r2SCAN (CP2K, on a learned potential's structure) gives a Σ11(113) grain boundary in Cu with C at interstitial site 1 (3-fold supercell) a specific resistance of 0.4489 fΩ m².

LDA (CP2K, unrelaxed, minimal basis) gives the Σ13(510) boundary of Cu with O segregated to both interstitial position 1 and the compact substitutional site a specific resistance of 0.8593 fΩ m².

LDA (CP2K, on a learned potential's structure) predicts that a (20$\bar{2}$3) grain boundary in Ru (structure 2) with a vacancy at the tight site in a 2-fold supercell has a specific resistance of 0.7118 fΩ m².

LDA (SIESTA, on a learned potential's structure, basis: double-ζ polarised) predicts that a Σ5(210) grain boundary in Co with a vacancy at the tight site has a specific resistance of 0.5184 fΩ m².

r2SCAN (our DFT code, on a learned potential's structure, cutoff ev: 550, lead ang: 30) predicts that the Ru(10$\bar{1}$2) GB with O_i at site 1 and O_i at site 3 has a specific resistance of 0.9431 fΩ m².

LDA (SIESTA, unrelaxed, basis: double-ζ polarised, transmission mesh ang: 130) predicts that the Mo Σ7(123) GB with interstitial O at site 1 has a specific resistance of 0.8426 fΩ m².

LDA (SIESTA, on a learned potential's structure, single-ζ) gives the Mo Σ13(134) GB with interstitial S at site 1 and substitutional S at the large-volume site a specific resistance of 1.133 fΩ m².

LDA (SIESTA, on a learned potential's structure, single-ζ) predicts that the Cu Σ5(210) STGB with S_Cu at the loose site has a specific resistance of 0.8309 fΩ m².

r2SCAN (our DFT code, cutoff ev: 520, lead ang: 28, mesh ang: 36, transmission mesh ang: 160) predicts that a Σ11(113) GB in Co with interstitial N at site 1 has a specific resistance of 0.979 fΩ m².

LDA (SIESTA, unrelaxed, minimal basis) gives the Ru (10$\bar{1}$1) GB decorated with S on the dilated substitutional site a specific resistance of 0.4801 fΩ m².

LDA (SIESTA, on a learned potential's structure, single-ζ) predicts that a Σ9(221) grain boundary in Ir with P at interstitial site 2 has a specific resistance of 0.8004 fΩ m².

LDA (SIESTA, unrelaxed, minimal basis) predicts that a Σ11(113) GB in Ir with interstitial C at site 1 has a specific resistance of 0.32 fΩ m².